First-principles data

MeCHO adsorbed on amorphous SiO2 with 4.1 F per nm², adsorbed without dissociation, 0.69/nm² by HSE06-D3//r²SCAN+rVV10 (remark: not checked against measurements; one small patch, and a learned potential made the glass; the surface is metastable, as it has a lower form; at best metastable, as a reacted form is lower in r2SCAN+rVV10) -> E_slab+ads − E_slab − E_ads,free -0.48 eV
HCOOH/OH:4H-SiC(0001), with each top-layer Si bonded to a single OH, adsorbed without dissociation, 1.02/nm² by HSE06-D3//r²SCAN+rVV10 (remark: not checked against measurements; an idealized termination) -> E_slab+ads − E_slab − E_ads,free -0.59 eV
TaI5 adsorbed on bare Cu(111), coverage 1.14 per nm², intact by vdW-DF2 (remark: the same calculation in r2SCAN+rVV10 missed its lab check) -> E_slab+ads − E_slab − E_ads,free -1.16 eV
adsorbed Mo(CO)6 on amorphous HfO2 at an OH coverage of 6.7 groups per nm², adsorbed without dissociation, 0.84/nm² by HSE06-D3//r²SCAN+rVV10 (remark: not checked against measurements; one small patch, and a learned potential made the glass) -> E_slab+ads − E_slab − E_ads,free -0.98 eV
HCl on Si-precovered (8.8 nm⁻²), Si-terminated C54-TiSi2(111), in-plane cell area 1.36 nm² by optB88-vdW//rev-vdW-DF2 (remark: the same calculation in rev-vdW-DF2 missed its lab check on clean surfaces) -> chemisorption or physisorption energy (negative if bound) -0.28 eV, ΔΔE_ads vs. clean surface (positive = weaker binding) -0.03 eV
BF3 adsorbed at the a-Al2O3 surface with an F density of 7.2 per nm², adsorbed without dissociation, 0.90/nm² by HSE06-D3//r²SCAN+rVV10 (remark: not checked against measurements; one small patch, and a learned potential made the glass; the surface is metastable, as it has a lower form; a bond of the surface opens) -> E_slab+ads − E_slab − E_ads,free -1.34 eV
HfCp2Me2 adsorbed on bare Mo(110), adsorbed without dissociation, 0.89/nm² by r²SCAN+rVV10 (remark: this method missed its lab check; partly dissociated, with a bond stretched by over 18%; at best metastable, as a reacted form is lower in r2SCAN+rVV10) -> E_slab+ads − E_slab − E_ads,free -2.78 eV
H2O2 adsorbed on the Ir (111) facet by rev-vdW-DF2 (remark: this method missed its lab check) -> chemisorption or physisorption energy (negative if bound) -0.66 eV, E_f (vs. H2O(g), H2(g)) 2.78 eV
N2H4(ads) on Ru(0001) with an initial EtCp coverage of 1.3 per nm², in-plane cell area 1.59 nm² by rev-vdW-DF2 (remark: this method missed its lab check on clean surfaces) -> chemisorption or physisorption energy (negative if bound) -1.46 eV
adsorbed CO on unpassivated Si(100) with a p(2×2) buckled-dimer reconstruction, adsorbed without dissociation, 0.85/nm² by HSE06-D3//r²SCAN+rVV10 (remark: the same calculation in r2SCAN+rVV10 missed its lab check) -> E_slab+ads − E_slab − E_ads,free -0.95 eV
HCl adsorbed on GaN(0001), with H on three in four of the top Ga atoms, coverage 0.95 per nm², intact by rev-vdW-DF2//r²SCAN+rVV10 (remark: not checked against measurements; the slab has an unscreened polarization field; at best metastable, as a reacted form is lower in r2SCAN+rVV10) -> E_slab+ads − E_slab − E_ads,free -0.13 eV
BuSH adsorbed on TiN(111), with a full layer of O in the places of the next N, and H on one O in three, adsorbed without dissociation, 1.08/nm² by vdW-DF2 (remark: not checked against measurements; an idealized termination) -> E_slab+ads − E_slab − E_ads,free -0.74 eV
Rh(EtCp)(chd) adsorbed on Rh(211), chd: 1,3-cyclohexadiene by RPBE//rev-vdW-DF2 (remark: the same calculation in rev-vdW-DF2 missed its lab check) -> chemisorption or physisorption energy (negative if bound) -0.45 eV, reaction energy of formation from solid rhodium, gaseous CH4 and gaseous H2 15.01 eV
hydroxylated anatase TiO2(001) (4.7 terminal OH per nm²) with adsorbed ClF3, adsorbed without dissociation, 0.78/nm² by ωB97M-V//r²SCAN+rVV10 (remark: not checked against measurements; partly dissociated, with a bond stretched by over 18%; the real surface's reconstruction is left out) -> E_slab+ads − E_slab − E_ads,free -0.81 eV
CF2 adsorbed on bare monoclinic ZrO2(-111), coverage 0.75 per nm², intact by RPA+rSE@PBEsol//r²SCAN+rVV10 (remark: not checked against measurements; partly dissociated, with a bond stretched by over 18%; at best metastable, as a reacted form is lower in r2SCAN+rVV10; a bond of the surface opens) -> E_slab+ads − E_slab − E_ads,free -1.69 eV
CH4 adsorbed on Si0.5Ge0.5(100)-(2×1), with one H on each dimer atom, coverage 0.82 per nm², intact by r²SCAN+rVV10 (remark: not checked against measurements; one random arrangement of the alloy) -> E_slab+ads − E_slab − E_ads,free -0.13 eV
cyclo[CH2CH2CH2CHCH] adsorbed on Co(0001) by r²SCAN+rVV10//rev-vdW-DF2 (remark: the same calculation in rev-vdW-DF2 missed its lab check) -> chemisorption or physisorption energy (negative if bound) -1.35 eV, E_f (vs. CH4(g), H2(g)) 4.07 eV
octafluorocyclobutane adsorbed on β-Si3N4(0001) with 6.0 F and 6.0 NH per nm², adsorbed without dissociation, 0.67/nm² by RPBE-D3//r²SCAN+rVV10 (remark: not checked against measurements) -> E_slab+ads − E_slab − E_ads,free -0.28 eV
HF on a Ge(100)-(2×1) slab whose dimers each hold one OH and one H, with all OH on the same side of the row, adsorbed without dissociation, 0.78/nm² by RPA@PBEsol//r²SCAN+rVV10 (remark: not checked against measurements) -> E_slab+ads − E_slab − E_ads,free -0.63 eV
InMe3 adsorbed on bare bixbyite In2O3(111), adsorbed without dissociation, 0.56/nm² by r²SCAN+rVV10 (remark: not checked against measurements; at best metastable, as a reacted form is lower in r2SCAN+rVV10) -> E_slab+ads − E_slab − E_ads,free -1.64 eV
SiF4 adsorbate on IrSi(011) with Si termination, indexed with axes b < a < c by r²SCAN+rVV10//rev-vdW-DF2 (remark: the same calculation in rev-vdW-DF2 missed its lab check) -> chemisorption or physisorption energy (negative if bound) -0.33 eV, formation energy relative to HF(g), SiH4(g) and H2(g) -5.87 eV